Calculations on CdZn4Te5 (space group R3m) with DFT-LDA yield an electron effective mass m* of 0.07 m0.